First-principles data

With r2SCAN + SOC, we obtain for Na2Hf(OH)6 (R-3) a r²SCAN bandgap including SOC of 5.40 eV. Calculations on K$_{4}$InCl$_{5}$ (C2/m, #12) with r2SCAN + SOC yield a r²SCAN bandgap including SOC of 3.92 eV. With r2SCAN + SOC, we obtain for C$_{17}$H$_{14}$BrFO$_{2}$S (P-1, #2) a r²SCAN bandgap including SOC of 3.51 eV. With r2SCAN + SOC, we obtain for NbS$_{2}$ICl (P-1, #2) a r²SCAN bandgap including SOC of 1.59 eV. With r2SCAN + SOC, we obtain for Rb2AgSc3F12 (R-3m) a r²SCAN bandgap including SOC of 3.91 eV. Calculations on Cs$_{2}$TcOBr$_{5}$ (I4mm, #107) with r2SCAN + SOC yield a r²SCAN bandgap including SOC of 0.80 eV. Calculations on AgMgF$_{3}$ (Pnma, #62) with r2SCAN + SOC yield a r²SCAN bandgap including SOC of 2.60 eV. Calculations on C$_{7}$H$_{12}$O$_{4}$ (P-1, #2) with r2SCAN + SOC yield a r²SCAN bandgap including SOC of 4.24 eV. Calculations on RbNaZnS2 (C2/c) with r2SCAN + SOC yield a r²SCAN bandgap including SOC of 3.00 eV. With r2SCAN + SOC, we obtain for LaZn$_{3}$As$_{3}$ (R-3, #148) a r²SCAN bandgap including SOC of 0.89 eV. With r2SCAN + SOC, we obtain for orthorhombic strontium zinc titanium sulfide Sr2ZnTiS5 (Cmc21) a r²SCAN bandgap including SOC of 0.65 eV. With r2SCAN + SOC, we obtain for Ac$_{3}$TaO$_{7}$ (Cmcm, #63) a r²SCAN bandgap including SOC of 3.86 eV. With r2SCAN + SOC, we obtain for K$_{2}$NiSb$_{2}$ (Cmcm, #63) a r²SCAN bandgap including SOC of 0.22 eV. With r2SCAN + SOC, we obtain for Na$_{6}$HgCl$_{8}$ (Fm-3m, #225) a r²SCAN bandgap including SOC of 3.14 eV. With r2SCAN + SOC, we obtain for C27H27NO4 (P1) a r²SCAN bandgap including SOC of 4.09 eV. With r2SCAN + SOC, we obtain for LuGeO$_{3}$Cl (C2/m, #12) a r²SCAN bandgap including SOC of 4.72 eV.